Computed values

| Compound | Space group | Case | measured | Theory | Result |
|---|---|---|---|---|---|
| MgNbO₃ | R3c | (011̄2) face | - | r2SCAN meta-GGA | surface formation energy 1.3 J m-2 |
| orpiment (arsenic trisulfide) | P2₁/c | - | band gap 2.5 eV (monoclinic) | HSE06 hybrid DFT | computed energy band gap 2.7 eV |
| FeVO₃ | R3c | transition: Néel | FeVO3 (corundum, R-3c): Néel temperature 446 K | HSE06 fit to orders, Monte Carlo | T_N (HSE06, fit to magnetic configurations) 407 K |
| thorium nitride iodide (ThNI) | Pnma | - | - | HSE06 hybrid DFT | computed energy band gap 3.8 eV |